Computed values

## BiLaRb2Se4 (space group P2/m), Va_Rb^0 center (site 2 of 2), periodic cell with 32 atoms
r²SCAN results
average outward relaxation of the first-neighbor shell around the defect: 0.024 Å
maximum host-atom displacement: 0.158 Å

## ZnCs2S2 (space group Ibam)
r²SCAN+D3(BJ)-ATM results
calculated widest band gap in the vicinity of the Fermi level: 3.272 eV
calculated HOMO-LUMO energy gap ΔE_HL: 3.272 eV

## GeS (space group Amm2), H_i^0 center, supercell of 24 atoms, under germanium-rich conditions
HSE06 results
remark: doubtful: it includes the strain energy of another functional's geometry
defect formation energy: 0.9 eV

## BiSn2Ga2 (space group P4/mbm)
HSE06 results
calculated band gap: 0.0 eV

## AmCl3 (0001) (space group P6_3/m), 4.1 Å slab
PBEsol+U results
valence band maximum below the vacuum level: 7.6 eV

## BaNaBO3 (space group C2/m), Va_Ba^0 center, pure-element reservoirs, 48-atom supercell
r²SCAN results
defect formation energy: 9.1 eV

## ordered Mg0.25Cd0.25Zn0.5Te (space group I-4), Cd_Zn^0 center (site 1 of 2), periodic cell with 40 atoms
DSH results
calculated widest band gap in the vicinity of the Fermi level: 2.713 eV
calculated HOMO-LUMO energy gap ΔE_HL: 2.713 eV

## GaIn2P2Sb (010) (space group Cm), 6.3 Å slab
r²SCAN results
electron affinity χ: 4.5 eV

## HfCo2Si2 (space group I4/mmm), Ir_Co center, 1-in-10 replacement
HSE06 results
D(E) averaged from about 0.4 eV below to about 0.4 eV above E_F: 0.287 states/eV per atom

## Y4PdZn2Al (space group R-3m)
PET-OMat-S (machine-learned potential) results
heat of formation: -0.5 eV/atom

## Ru4IrNi2 (space group P3m1), Pt substituting for Ru (site 5 of 8), 12.5% Pt
HSEsol results
D(E) averaged from about 0.4 eV below to about 0.4 eV above E_F: 0.702 states/eV per atom

## Ga4CaO7 (space group C2/c), Hg_Ga center (site 2 of 2), 1-in-8 replacement
MACE-MPA-0+D3(BJ) (machine-learned potential) results
energy of substitution: 5.5 eV

## IrNaRb2Br6 (space group P-3m1)
r²SCAN+SOC results
remark: doubtful
hole eff. mass (directional harmonic avg.): 8.281 mₑ

## Ba2LaRuO6 (space group P-1), Mg substituting for La, 1 in 4
PBEsol results
remark: not the ground state; doubtful: differences from other cells or methods may come from unequal k-meshes, smearings or other settings
largest atomic spin magnetic moment: 1.516 μ_B

## Al3Cu4PtCo2 (space group P3m1)
r²SCAN results
D(E) averaged from about 0.4 eV below to about 0.4 eV above E_F: 0.470 states/eV per atom
spin polarisation near the Fermi level: -23.92 %
largest atomic spin magnetic moment: 1.827 μ_B

## Ga4In3P7 (space group R3m), Sn_Ga center (site 4 of 4), 1-in-12 replacement
optB88-vdW results
remark: doubtful: the k-mesh, or the interpolation on it, may be too coarse
calculated widest band gap in the vicinity of the Fermi level: 0.380 eV

## MoTi2C2Si (space group P3m1), Ga_Si center (6-fold site), 1-in-8 replacement
HSE06 results
remark: doubtful: the cells may differ in a second way, such as a distortion that only some of them made, so their differences needn't come from the stated change
energy of substitution: -0.1 eV

## CrGaSe3 (space group Cmc21)
rVV10 results
remark: without LO-TO splitting
highest Γ-point phonon frequency: 268 cm⁻¹

## CuZr2As4 (space group P-4m2), Sn_As center (site 1 of 3), 1-in-16 replacement
HSE06 results
D(E) averaged from about 0.4 eV below to about 0.4 eV above E_F: 0.175 states/eV per atom

## GaAlYLa (space group I-4m2)
PBEsol results
V/N: 24 Å3/atom

## ZnNaSeH (space group R-3m), Va_Na^0 center (next to 6 Se), pure-element reservoirs, 32-atom supercell
PET-MAD-S 1.6 (machine-learned potential) results
defect formation energy: 2.5 eV

## Hf2ZrTaS8 (space group Cm), N substituting for S (site 6 of 8), 1 in 16
r²SCAN+D3(BJ) results
D(E) averaged from about 0.4 eV below to about 0.4 eV above E_F: 0.200 states/eV per atom

## Zn3Zr2Hf (space group P4/mmm)
r²SCAN results
unit cell dimension a: 3.305 Å
unit-cell edge length c: 9.943 Å
mass per unit volume: 8.517 g/cm3
mean NN distance: 2.854 Å
minimum interatomic distance: 2.835 Å

## BaCrO4 (space group Pnma), (100) surface, 9.0 Å film
HSE06 results
specific surface energy: 0.4 J m⁻²